hexafluoroacetylacetone (enol) adsorbed on amorphous SiO2 with 4.1 Si-CH3 per nm², coverage 0.69 per nm², reacted: C6H5O2F6 (with CH3 from the surface, on Si) | HSE06-D3//r²SCAN+rVV10 (remark: not checked against measurements; one small patch, and a learned potential made the glass; other products may be lower) | reactive adsorption energy relative to the gas-phase molecule (negative = exothermic): -1.51 eV
amorphous InGaZnO4 with a surface OH density of 6.9 nm⁻², surface In atom (bonded to 4 O, and to 2 F of the adsorbate; 1.3 Å below the adsorbate-free surface's top heavy atom) beside intact adsorbed MoF6, coverage 0.86 per nm² | r²SCAN ΔSCF on r²SCAN+rVV10 geometries (remark: its lab check passed, but had no case like this; one small patch, and a learned potential made the glass; the surface is metastable, as it has a lower form; its calibration, in a metal, may not carry over; at best metastable, as a reacted form is lower; a bond of the surface opens) | In 3d5/2 core-level binding energy (CLBE, from the surface's pre-adsorption vacuum level, aligned to one measured peak): 449.71 eV